- CuIn₄AlSe₈ in P4̄2m, #111: PET-MAD-S 1.6 (machine-learned potential) elastic constant C44 26.81 GPa, Poisson's ratio (Hill average) 0.261
- LiCu₂TaSe₄ in P4̄2m, #111: SevenNet-0 (machine-learned potential) elastic constant C44 4.21 GPa, Poisson's ratio (Hill average) 0.276
- ZrTiPd in P4/nmm: EAM (force field) (remark: doubtful: it relaxed to a cell whose proportions differ from the given one's by over 8%) elastic constant C44 66.34 GPa, Poisson's ratio (Hill average) 0.404, longitudinal speed of sound in a polycrystal 4.858 km/s, transverse speed of sound in a polycrystal 1.954 km/s, elastic Debye temperature 246.9 K
- Sr₂Pd₂Ag in P4/mbm, #127: PBEsol elastic constant C44 28.48 GPa, Poisson's ratio (Hill average) 0.350, longitudinal speed of sound in a polycrystal 3.392 km/s, transverse speed of sound in a polycrystal 1.628 km/s, elastic Debye temperature 189.8 K
- LaLuO₂Te in I4mm, #107: r2SCAN elastic constant C44 4.63 GPa, Poisson's ratio (Hill average) 0.367
- Ca₃Au₂AgIn₃ in P6̄2m, #189: PET-OMat-S (machine-learned potential) elastic constant C44 31.22 GPa, Poisson's ratio (Hill average) 0.334, longitudinal speed of sound in a polycrystal 3.136 km/s, transverse speed of sound in a polycrystal 1.567 km/s, elastic Debye temperature 180.0 K
- ZrNiSi in P6₃mc, #186: SevenNet-l3i5 (machine-learned potential) (remark: doubtful: it relaxed to a cell whose proportions differ from the given one's by over 8%) elastic constant C44 65.39 GPa, Poisson's ratio (Hill average) 0.315, longitudinal speed of sound in a polycrystal 5.934 km/s, transverse speed of sound in a polycrystal 3.083 km/s, elastic Debye temperature 411.7 K
- Fe₃Pt₂Ni₇ in P4̄m2, #115: MACE-MPA-0 (machine-learned potential) elastic constant C44 127.2 GPa, Poisson's ratio (Hill average) 0.298
- ScMnGe in I4/mmm, #139: PET-OMat-S (machine-learned potential) elastic constant C44 57.78 GPa, Poisson's ratio (Hill average) 0.252, longitudinal speed of sound in a polycrystal 5.433 km/s, transverse speed of sound in a polycrystal 3.127 km/s, elastic Debye temperature 403.7 K
- Al₂SnTe in I4̄2d, #122: r2SCAN elastic constant C44 33.14 GPa, Poisson's ratio (Hill average) 0.263, longitudinal speed of sound in a polycrystal 4.467 km/s, transverse speed of sound in a polycrystal 2.535 km/s, elastic Debye temperature 269.2 K
- YScSb in P4/nmm: MACE-MPA-0 (machine-learned potential) elastic constant C44 41.45 GPa, Poisson's ratio (Hill average) 0.250, longitudinal speed of sound in a polycrystal 4.823 km/s, transverse speed of sound in a polycrystal 2.784 km/s, elastic Debye temperature 311.2 K
- Ti₂Nb₂C₃N in R3̄m, #166: SevenNet-0 (machine-learned potential) elastic constant C44 165.4 GPa, Poisson's ratio (Hill average) 0.296, longitudinal speed of sound in a polycrystal 8.476 km/s, transverse speed of sound in a polycrystal 4.565 km/s, elastic Debye temperature 688.1 K
- HfPd2Si2 in I4/mmm: PET-MAD-S 1.6 (machine-learned potential) (remark: doubtful: the cell is unstable against strain in DFT) elastic constant C44 51.56 GPa, Poisson's ratio (Hill average) 0.385, longitudinal speed of sound in a polycrystal 4.941 km/s, transverse speed of sound in a polycrystal 2.136 km/s, elastic Debye temperature 288.5 K
- AuCu₅Sn₆ in P3̄1m, #162: PET-OMat-S (machine-learned potential) elastic constant C44 33.51 GPa, Poisson's ratio (Hill average) 0.313, longitudinal speed of sound in a polycrystal 3.609 km/s, transverse speed of sound in a polycrystal 1.882 km/s, elastic Debye temperature 230.0 K
- GaAl₄N₂P₃ in I4̄m2, #119: MACE-MPA-0+D3(BJ) (machine-learned potential) elastic constant C44 69.73 GPa, Poisson's ratio (Hill average) 0.342, Vickers hardness (empirical estimate) 6.109 GPa, longitudinal speed of sound in a polycrystal 7.236 km/s, transverse speed of sound in a polycrystal 3.545 km/s, elastic Debye temperature 476.4 K
- Ag₅Al₂ in I4/mmm, #139: PET-MAD-S 1.6 (machine-learned potential) elastic constant C44 51.96 GPa, Poisson's ratio (Hill average) 0.358, longitudinal speed of sound in a polycrystal 3.771 km/s, transverse speed of sound in a polycrystal 1.774 km/s, elastic Debye temperature 233.1 K